Simulation summary

Task: estimate the harmonic transition-state theory on r2SCAN+rVV10//rev-vdW-DF2 result for the CH<sub>3</sub>NC(CH<sub>3</sub>)(O)NCH<sub>3</sub>* fragmentation step giving CH<sub>3</sub>NC(CH<sub>3</sub>)O* + CH<sub>3</sub>N* on an Ru(10-15) slab (remark: the same calculation in rev-vdW-DF2 missed its lab check on barriers).
Answer: log10 of the forward rate constant in s⁻¹ (200 °C) 7.9, log10 of the forward rate constant in s⁻¹ (300 °C) 9.0, log10 of the forward rate constant in s⁻¹ (400 °C) 9.8 and log10 of the backward rate constant in s⁻¹ (300 °C, per site at unit coverages) -5.7

Q: What does harmonic transition-state theory on rev-vdW-DF2 give for CCHCHCHCCC* + O* → CCCHCHCCC* + OH* on Mo(110) (remark: this method missed its lab check on barriers; the barrier may be far too high, as the path may not begin at the reactant's lowest pose)?
A: The log10 of the forward rate constant in s⁻¹ (200 °C, per site at unit coverages) is -5.3, the log10 of the forward rate constant in s⁻¹ (300 °C, per site at unit coverages) is -2.0, the log10 of the forward rate constant in s⁻¹ (400 °C, per site at unit coverages) is 0.2 and the log10 of the backward rate constant in s⁻¹ (300 °C, per site at unit coverages) is 3.2.